Q: What does r2SCAN give for Mg₂Au₄ZnSn (R-3m)?
A: The cell volume per atom is 18 Å³ per atom.